First-principles data

DFT (r2SCAN) gives the (010) face of monoclinic B1 Mg2 [C2/m, #12] (9.4 Å film) (remark: doubtful) a near-Fermi-level density of states (DOS, window half-width ≈ 0.2 eV) of 0.332 states/eV per atom.

DFT (r2SCAN) gives a film with its surfaces parallel to the (110) planes of Nb1 Pd2 Pt4 (about 11 Å thick (on the ordered crystal's own axes), with Zn for the outermost Pd) a near-Fermi-level density of states (DOS, window half-width ≈ 0.2 eV) of 0.587 states/eV per atom.

r2SCAN+rVV10 gives the (100) face of monoclinic Co3 Pd2 Pt1 [C2/m, #12] (21.9 Å film) a near-Fermi-level density of states (DOS, window half-width ≈ 0.2 eV) of 0.884 states/eV per atom, a spin polarisation in the vicinity of the Fermi level of -70.42 % and a highest spin magnetic moment among all atomic sites of 2.205 μB.

DFT-PBEsol gives the (112̄0) face of trigonal In3 Pd2 [P3̄m1, #164] (9.1 Å film) a near-Fermi-level density of states (DOS, window half-width ≈ 0.2 eV) of 0.403 states/eV per atom.

DFT-PBEsol predicts that the (110) surface of FeZn2 [Cmcm] (10.2 Å film) has a near-Fermi-level density of states (DOS, window half-width ≈ 0.2 eV) of 0.471 states/eV per atom and a highest spin magnetic moment among all atomic sites of 2.413 μB.

DFT (LDA) predicts that a film with its surfaces parallel to the (101̄0) planes of Be2 Re1 (about 11 Å thick) has a near-Fermi-level density of states (DOS, window half-width ≈ 0.2 eV) of 0.471 states/eV per atom.

r2SCAN+rVV10 predicts that rhombohedral Ni2 Pd1 Sc4 Zn1 [R3̄m, #166] has a near-Fermi-level density of states (DOS, window half-width ≈ 0.2 eV) of 0.719 states/eV per atom.

DFT (r2SCAN) gives the (010) surface of Fe2Pt2PdNi [Cm] (3.8 Å film) a near-Fermi-level density of states (DOS, window half-width ≈ 0.2 eV) of 0.716 states/eV per atom, a spin polarisation in the vicinity of the Fermi level of -54.81 % and a highest spin magnetic moment among all atomic sites of 3.546 μB.

DFT (r2SCAN) predicts that the (110) surface of Ag3Cu7 [P4mm] (7.7 Å film) (remark: doubtful) has a near-Fermi-level density of states (DOS, window half-width ≈ 0.2 eV) of 0.327 states/eV per atom.

hybrid DFT (HSE06) predicts that orthorhombic Fe2 Pt3 [Fdd2, #43] has a near-Fermi-level density of states (DOS, window half-width ≈ 0.2 eV) of 0.335 states/eV per atom, a spin polarisation in the vicinity of the Fermi level of -26.23 % and a highest spin magnetic moment among all atomic sites of 3.602 μB.

HISS+SOC predicts that the (100) face of tetragonal Ge2 Hf1 Ni1 [P4/nmm, #129] (3.8 Å film) (remark: doubtful) has a near-Fermi-level density of states (DOS, window half-width ≈ 0.2 eV) of 0.632 states/eV per atom.

DFT-PBEsol gives the (110) surface of TaMnCo2 [Fm-3m] (8.3 Å film) a near-Fermi-level density of states (DOS, window half-width ≈ 0.2 eV) of 0.692 states/eV per atom, a spin polarisation in the vicinity of the Fermi level of 14.94 % and a highest spin magnetic moment among all atomic sites of 3.582 μB.

r2SCAN+D3(BJ)-ATM predicts that the (001) face of orthorhombic In1 N1 Sc2 [Cmcm, #63] (6.7 Å film) has a near-Fermi-level density of states (DOS, window half-width ≈ 0.2 eV) of 0.545 states/eV per atom.

r2SCAN+SOC predicts that the (010) face of monoclinic Au1 In1 Pd4 [C2/m, #12] (5.9 Å film) has a near-Fermi-level density of states (DOS, window half-width ≈ 0.2 eV) of 0.690 states/eV per atom.

optB86b-vdW gives the (101̄1) face of trigonal Ag1 Pt2 [P3̄m1, #164] (13.6 Å film) a near-Fermi-level density of states (DOS, window half-width ≈ 0.2 eV) of 1.061 states/eV per atom.

DFT-PBEsol gives trigonal Al2 C2 Hf3 V1 [P3m1, #156] a near-Fermi-level density of states (DOS, window half-width ≈ 0.2 eV) of 0.457 states/eV per atom.

DFT (r2SCAN) gives the (100) face of tetragonal As2 Se1 Si1 Y4 [I4̄m2, #119] (8.6 Å film) a near-Fermi-level density of states (DOS, window half-width ≈ 0.2 eV) of 0.102 states/eV per atom.

DFT-PBEsol gives the (100) face of tetragonal Co1 Fe1 Mn1 Ni1 [I4̄m2, #119] (3.5 Å film) a near-Fermi-level density of states (DOS, window half-width ≈ 0.2 eV) of 1.252 states/eV per atom, a spin polarisation in the vicinity of the Fermi level of -58.43 % and a highest spin magnetic moment among all atomic sites of 3.828 μB.

DFT-PBEsol gives the (100) surface of BaAg2InSe4 [I-42m] (7.2 Å film) a near-Fermi-level density of states (DOS, window half-width ≈ 0.2 eV) of 0.878 states/eV per atom.

DFT (LDA) gives the (110) face of orthorhombic Ni3 V2 [Cmcm, #63] (8.3 Å film) a near-Fermi-level density of states (DOS, window half-width ≈ 0.2 eV) of 1.297 states/eV per atom, a spin polarisation in the vicinity of the Fermi level of 14.47 % and a highest spin magnetic moment among all atomic sites of 0.791 μB.

mBEEF predicts that tetragonal Mg1 Y2 [P4/mmm, #123] has a near-Fermi-level density of states (DOS, window half-width ≈ 0.2 eV) of 1.249 states/eV per atom.

DFT (r2SCAN) predicts that the (010) surface of Y5ZrN6 [C2/m] (15.3 Å film) has a near-Fermi-level density of states (DOS, window half-width ≈ 0.2 eV) of 0.229 states/eV per atom.

MVS gives cubic Ag1 Bi1 Mg1 [F4̄3m, #216] a near-Fermi-level density of states (DOS, window half-width ≈ 0.2 eV) of 0.172 states/eV per atom and a mean Fermi speed of 7.756 10⁵ m/s.

r2SCAN+D3(BJ) gives the (110) face of tetragonal Mg1 Pd2 Y1 [P4/mmm, #123] (7.1 Å film) a near-Fermi-level density of states (DOS, window half-width ≈ 0.2 eV) of 0.519 states/eV per atom.

DFT (LDA) predicts that the (110) surface of Hf3Au5 [P4/mmm] (4.9 Å film) has a near-Fermi-level density of states (DOS, window half-width ≈ 0.2 eV) of 0.864 states/eV per atom.

SG4 gives the (101̄0) face of hexagonal B6 Mo1 Zr2 [P6/mmm, #191] (9.3 Å film) a near-Fermi-level density of states (DOS, window half-width ≈ 0.2 eV) of 0.343 states/eV per atom.

hybrid DFT (HSE06) predicts that the (10-10) surface of Rh7Co2 [P-31m] (7.9 Å film) (remark: not the ground state) has a near-Fermi-level density of states (DOS, window half-width ≈ 0.2 eV) of 0.563 states/eV per atom, a spin polarisation in the vicinity of the Fermi level of -14.47 % and a highest spin magnetic moment among all atomic sites of 2.546 μB.

DFT-PBEsol gives hexagonal Cu1 Si1 Y1 [P6̄m2, #187] (remark: doubtful: it relaxed to a cell whose proportions differ from the given one's by over 8%) a near-Fermi-level density of states (DOS, window half-width ≈ 0.2 eV) of 0.587 states/eV per atom and a mean Fermi speed of 4.846 10⁵ m/s.

optB88-vdW gives BaPdP [P-6m2] a near-Fermi-level density of states (DOS, window half-width ≈ 0.2 eV) of 0.506 states/eV per atom and a mean Fermi speed of 5.257 10⁵ m/s.

HSEsol predicts that the (101̄0) face of hexagonal Ni3 Ta2 Zn1 [P6₃/mmc, #194] (12.6 Å film) has a near-Fermi-level density of states (DOS, window half-width ≈ 0.2 eV) of 0.652 states/eV per atom.

DFT (r2SCAN) predicts that the (100) surface of SrMgPd2Ga [I-4m2] (4.2 Å film) (remark: doubtful) has a near-Fermi-level density of states (DOS, window half-width ≈ 0.2 eV) of 0.442 states/eV per atom.

HISS predicts that the (100) face of tetragonal Fe2 Mn1 Ni1 [I4/mmm, #139] (3.5 Å film) has a near-Fermi-level density of states (DOS, window half-width ≈ 0.2 eV) of 0.296 states/eV per atom, a spin polarisation in the vicinity of the Fermi level of 34.59 % and a highest spin magnetic moment among all atomic sites of 4.341 μB.